Simulation summary

* Ni2In3 (P-3m1, trigonal), (0001)-oriented surface, 15.9 Å slab: PET-OMat-S (machine-learned potential) surface energy γ 0.95 J m-2
* Sr2SeS (P4/mmm), (110) surface, 9.3 Å film: DFT (LDA) (remark: doubtful: it includes the strain energy of another functional's geometry) surface energy γ 0.56 J m-2
* HfSnS4 (Imma), (110) surface, 10.3 Å film: DFT (PBEsol) surface energy γ 0.43 J m-2
* Al3BP4 (Cm), (010) surface, 3.7 Å film: DFT (PBE) surface energy γ 0.54 J m-2
* Rb2PdAgF6 (I4/mmm), (100) surface, 6.1 Å film: DFT (r2SCAN) (remark: doubtful: it includes the strain energy of another functional's geometry) surface energy γ 0.42 J m-2
* bcc Nb, (111)-oriented surface, 5.6 Å slab: DFT (PBE) (remark: doubtful: it includes the strain energy of another functional's geometry) surface energy γ 2.39 J m-2 [observed: Nb (Im-3m): mean surface energy = 2.1 J/m² (high temperature, printed temperature unit doubtful)]
* AgGaSeTe (P3m1, trigonal), (11-20)-oriented surface, 9.6 Å slab: PBE+D3(BJ) (remark: doubtful: it includes the strain energy of another functional's geometry) surface energy γ 0.11 J m-2
* InI (Cmcm), (100) surface, 9.5 Å film: DFT (r2SCAN) surface energy γ 0.14 J m-2
* Al2Cu (Immm), (110) surface, 6.8 Å film: DFT (PBE) surface energy γ 0.71 J m-2
* WPt (Pmma), (001) surface, 10.0 Å film: EAM (force field) surface energy γ 1.92 J m-2
* rutile SnO2 (P42/mnm), (001) surface, 9.7 Å film: DFT (PBE) surface energy γ 1.73 J m-2
* Ru (Fm-3m, cubic), (111)-oriented surface, 4.3 Å slab: DFT (PBEsol) surface energy γ 2.64 J m-2
* BaSn (Cmcm, orthorhombic), (100)-oriented surface, 8.1 Å slab: DFT (PBEsol) (remark: doubtful: it includes the strain energy of another functional's geometry) surface energy γ 0.75 J m-2
* CsTlClI (P4mm, tetragonal), (110)-oriented surface, 13.7 Å slab: PET-OMat-S+D3(BJ) (machine-learned potential) surface energy γ 0.14 J m-2
* Ni3Sn2Sb2 (C2/m), (001) surface, 10.1 Å film: DFT (r2SCAN) (remark: doubtful: it includes the strain energy of another functional's geometry) surface energy γ 0.71 J m-2
* InAlN2 (P3m1), (11-20) surface, 6.7 Å film: PBE+D3 (remark: doubtful: it includes the strain energy of another functional's geometry) surface energy γ 1.56 J m-2
* Ta2NbC3 (Immm), (010) surface, 9.0 Å film: DFT (PBE) surface energy γ 1.51 J m-2
* TiCrN2 (P4/mmm), (110) surface, 8.4 Å film: PET-OMat-S (machine-learned potential) surface energy γ 0.88 J m-2
* ZrTiO4 (P21), (100) surface, 9.9 Å film: DFT (PBE) surface energy γ 1.12 J m-2
* AlN (Fm-3m), (110) surface, 4.3 Å film: DFT (PBEsol) surface energy γ 3.69 J m-2
* MgO (P42/mnm), (100) surface, 11.1 Å film: r²SCAN+D4 (remark: doubtful: it includes the strain energy of another functional's geometry) surface energy γ 1.08 J m-2 [observed: MgO (NaCl structure, Fm-3m): surface energy = 1.2 J/m² ((100) face, cleavage)]
* RhNiAs (P4/nmm, tetragonal), (100)-oriented surface, 3.6 Å slab: DFT (r2SCAN) (remark: doubtful: it includes the strain energy of another functional's geometry) surface energy γ 1.52 J m-2
* Ag2F (P-3m1, trigonal), (10-10)-oriented surface, 10.0 Å slab: SevenNet-l3i5 (machine-learned potential) surface energy γ 0.62 J m-2
* LiCuS (P63/mmc, hexagonal), (11-20)-oriented surface, 9.7 Å slab: DFT (r2SCAN) surface energy γ 0.62 J m-2
* Lu2Al2GeSi (Imm2), (100) surface, 7.9 Å film: MACE-MPA-0 (machine-learned potential) surface energy γ 0.92 J m-2
* BaBiO2Cl (Cmcm, orthorhombic), (100)-oriented surface, 11.6 Å slab: r²SCAN+D3(BJ) surface energy γ 1.04 J m-2
* CrMnB8 (C2/m, monoclinic), (100)-oriented surface, 5.4 Å slab: DFT (PBE) surface energy γ 3.82 J m-2
* zincblende CdSe, (110)-oriented surface, 10.8 Å slab: DFT (PBEsol) surface energy γ 0.35 J m-2
* MgSiP2 (Pna21, orthorhombic), (010)-oriented surface, 8.1 Å slab: DFT (PBE) surface energy γ 0.65 J m-2
* Zr3Ga2 (P4/mbm, tetragonal), (100)-oriented surface, 10.9 Å slab: DFT (LDA) (remark: doubtful: it includes the strain energy of another functional's geometry) surface energy γ 2.32 J m-2
* 2H-ZnS, (10-10)-oriented surface, 13.3 Å slab: PBE+D3 (remark: doubtful: it includes the strain energy of another functional's geometry) surface energy γ 0.63 J m-2
* AlSb (F-43m, cubic), (110)-oriented surface, 8.8 Å slab: DFT (PBE) surface energy γ 0.55 J m-2